| Crystal | Symmetry | Theory | Result |
|---|---|---|---|
| Al1 Cu3 Te4 | P4̄3m | r2SCAN meta-GGA | electrons per atom (filled shells, Cu 3d) 9.7; band centre from the Fermi level (filled shells, Cu 3d) -2.72 eV; electrons per atom (filled shells, Al 3p) 2.1; electrons per atom (filled shells, Te 5s) 1.8; band centre from the Fermi level (filled shells, Te 5s) -11.22 eV; electrons per atom (filled shells, Te 5p) 4.5 |
| Nb1 Ru1 Te1 | R3̄m | r2SCAN+rVV10 | width of hyperbolic range 0.02 eV; mean interband ε2 from 800 to 2500 nm 3.3 |
| Ni1 Se5 Zn4 | P1 | r2SCAN meta-GGA | hole mass (at 33° from the normal to the bc plane) 0.17 m_e; hole mass (at 8° from [110]) 0.80 m_e; hole mass (at 15° from [1−11]) 3.0 m_e |
| Pd7Cu4Ag | C2/m | r2SCAN meta-GGA | electrons per atom (filled shells, Pd 4d) 9.4; band centre from the Fermi level (filled shells, Pd 4d) -2.47 eV; electrons per atom (filled shells, Cu 3d) 9.8; band centre from the Fermi level (filled shells, Cu 3d) -2.02 eV; electrons per atom (filled shells, Ag 4d) 9.8; band centre from the Fermi level (filled shells, Ag 4d) -4.45 eV |
| Nb2Al3 | Fdd2 | r2SCAN meta-GGA | bulk modulus 149 GPa |
| Bi1 Cd2 Ho1 O6 | R3 | r2SCAN meta-GGA | electron mass (in the ab plane) 0.28 m_e; electron mass (along c) 0.30 m_e |
| Ba2 Ca1 Pt2 | Immm | r2SCAN meta-GGA | interband ε2 (3 eV) 7.7; interband ε2 (5 eV) 4.5 |
| MgNiRhSn | F-43m | r2SCAN meta-GGA | wavelength (dip in reflectance) 430 nm; reflectance (dip in reflectance) 37 % |
| Ce1 F6 Ni1 Rb1 | P3̄1c | r2SCAN+U | quadrupole coupling size (Ni) 0.649 MHz; highest NQR line (Ni) 0.325 MHz; field gradient Vzz (F) 5.00 ×10²¹ V/m²; field gradient's asymmetry (F) 0.32 |
| O16 P4 Sb1 V3 | Pm | r2SCAN+U shifted to the HSE06 gap | refractive index at long wavelengths 1.82; electronic permittivity 3.29; refractive index at 589 nm 1.86; birefringence at long wavelengths 0.014; birefringence at 589 nm 0.013; Abbe number 23 |
| La2NiBi | Pnma | r2SCAN+rVV10 | nearest neighbours (Ni–Ni) 2.52 Å; nearest neighbours (La–Ni) 2.67 Å; nearest neighbours (Ni–Bi) 2.85 Å |
| Cd1 In1 Mg6 | P6̄m2 | r2SCAN meta-GGA | interband ε2 (0.5 eV) 160; interband ε2 (0.75 eV) 106; interband ε2 (1 eV) 77; interband ε2 (1.25 eV) 52; interband ε2 (1.5 eV) 31; interband ε2 (2 eV) 18 |
| Fe3 In1 Sn5 | P6/mmm | r2SCAN meta-GGA | width of hyperbolic range 0.00 eV; mean interband ε2 from 800 to 2500 nm 44 |
| Co5 Ga2 Ti1 | I4/mmm | r2SCAN meta-GGA | mean Bader charge (Ti) 1.38 e; mean Bader charge (Co) -0.34 e; mean Bader charge (Ga) 0.16 e |
| Ag1 Cu1 K4 Sb2 | C2/m | r2SCAN+rVV10 | mean Bader basin volume (K) 24.0 Å³; mean Bader basin volume (Cu) 27.8 Å³; mean Bader basin volume (Ag) 34.3 Å³; mean Bader basin volume (Sb) 50.7 Å³ |
| Hf2Ga2Al | C2/m | r2SCAN meta-GGA | field gradient Vzz (Al) 1.61 ×10²¹ V/m²; field gradient's asymmetry (Al) 0.36; quadrupole coupling size (Al) 5.69 MHz; highest NQR line (Al) 1.67 MHz |